Q: What does r²SCAN-L give for Ni5Si2 (Cccm) (remark: doubtful: it includes the strain energy of another functional's geometry)?
A: The formation energy from the elements is -0.39 eV/atom.
Measurements on Ni5Si2 (P321) find a formation enthalpy of -302 kJ/mol, or -0.447 eV/atom (298 K).

Q: What does DFT-PBEsol give for PtSi4P4 (P1)?
A: The formation energy from the elements is -0.29 eV/atom.

Q: What does SevenNet-l3i5 (machine-learned potential) give for InAg5 (R32)?
A: The formation energy from the elements is -0.04 eV/atom.

Q: What does WC give for AgCuCo6 (Pmm2) (remark: doubtful: it includes the strain energy of another functional's geometry)?
A: The formation energy from the elements is 0.25 eV/atom.

Task: estimate the DFT-PBEsol result for Sc2RbF7 (Cmmm).
Answer: formation energy from the elements -3.78 eV/atom

Task: estimate the DFT-HSE06 result for Al3BN2P2 (P3m1) (remark: doubtful: it includes the strain energy of another functional's geometry).
Answer: formation energy from the elements -0.73 eV/atom

Task: estimate the r²SCAN+rVV10 result for Pd4Nb (I4/m).
Answer: formation energy from the elements -0.38 eV/atom

Task: estimate the rev-vdW-DF2 result for Ga2Te2S3 (C2/m).
Answer: formation energy from the elements -0.37 eV/atom

Task: estimate the DFT (LDA) result for Ge2Bi2Se5 (P-3m1) (remark: doubtful: it includes the strain energy of another functional's geometry).
Answer: formation energy from the elements -0.29 eV/atom

Task: estimate the DFT-r2SCAN result for Mo3CrC2N2 (P3m1).
Answer: formation energy from the elements -0.29 eV/atom

Task: estimate the DFT-PBEsol result for ZnCo4Hf5 (P4/mmm).
Answer: formation energy from the elements -0.34 eV/atom

Task: estimate the DFT-HSE06 result for Au5Cr3 (Cmmm) (remark: not the ground state).
Answer: formation energy from the elements -0.08 eV/atom

Q: What does DFT-PBEsol give for In5P2As3 (C2)?
A: The formation energy from the elements is -0.20 eV/atom.

Task: estimate the DFT-r2SCAN result for Ga5Ge (Cmmm).
Answer: formation energy from the elements 0.20 eV/atom

Q: What does DFT-HSE06 give for GaV2C (P63/mmc) (remark: doubtful: it includes the strain energy of another functional's geometry)?
A: The formation energy from the elements is -0.64 eV/atom.

Task: estimate the DFT (LDA) result for BaSrCa6Se8 (Imm2) (remark: doubtful: it includes the strain energy of another functional's geometry).
Answer: formation energy from the elements -2.15 eV/atom

Task: estimate the SevenNet-l3i5+D3(BJ) (machine-learned potential) result for BeSiSb2 (I-42d).
Answer: formation energy from the elements 0.11 eV/atom

Task: estimate the DFT-HSE06 result for AlMo (Fd-3m) (remark: doubtful: it includes the strain energy of another functional's geometry).
Answer: formation energy from the elements -0.23 eV/atom

Task: estimate the DFT-PBEsol result for PbHfCa2O6 (P21/c).
Answer: formation energy from the elements -2.62 eV/atom

Task: estimate the PET-OMat-S (machine-learned potential) result for CaPdCd (Pnma).
Answer: formation energy from the elements -0.60 eV/atom

Task: estimate the DFT-PBEsol result for Ni3CaSb2 (C2/m).
Answer: formation energy from the elements -0.39 eV/atom

Q: What does SevenNet-l3i5 (machine-learned potential) give for SnGe3Se3Te (R3m)?
A: The formation energy from the elements is -0.24 eV/atom.

Q: What does DFT-PBEsol give for MnMoAs (F-43m)?
A: The formation energy from the elements is -0.23 eV/atom.

Task: estimate the DFT-PBEsol result for Ga3AlLi4Se8 (I-4m2).
Answer: formation energy from the elements -0.91 eV/atom

Q: What does DFT-HSE06 give for Cd2OS (I-42d)?
A: The formation energy from the elements is -0.85 eV/atom.

Task: estimate the DFT-r2SCAN result for SnPdSe4 (C2/m) (remark: doubtful: it includes the strain energy of another functional's geometry).
Answer: formation energy from the elements -0.37 eV/atom

Task: estimate the vdW-DF-cx result for Cr3K2CsTe6 (C2/m) (remark: doubtful: it includes the strain energy of another functional's geometry).
Answer: formation energy from the elements -0.55 eV/atom

Task: estimate the MS1 result for CsRbBr2F2 (I4mm) (remark: doubtful: it includes the strain energy of another functional's geometry).
Answer: formation energy from the elements -1.87 eV/atom

Q: What does DFT (LDA) give for ordered Ta1.75Nb0.25C (P3m1) (remark: doubtful: it includes the strain energy of another functional's geometry)?
A: The formation energy from the elements is -0.63 eV/atom.

Q: What does DFT-r2SCAN give for MnY2Se3S (R-3m) (remark: doubtful: it includes the strain energy of another functional's geometry)?
A: The formation energy from the elements is -1.88 eV/atom.

Task: estimate the BEEF-vdW result for PtSrAs2 (Cmcm) (remark: doubtful: it includes the strain energy of another functional's geometry).
Answer: formation energy from the elements -0.77 eV/atom

Q: What does DFT-r2SCAN give for PbSn3SSeTe2 (I4mm) (remark: doubtful: it includes the strain energy of another functional's geometry)?
A: The formation energy from the elements is -0.35 eV/atom.